Calculated properties

We ran MACE-MPA-0 (machine-learned potential) on karelianite (V2O3) (-3% biaxial strain in the (10-10) plane) and found that its energy relative to the unstrained structure is 14.35 meV atom⁻¹ and its avg. in-plane stress (+ = tension) is -7.266 GPa.